- ordered Hf0.5Zr0.5O2 (#109): r²SCAN highest polar longitudinal optical phonon frequency 735 cm-1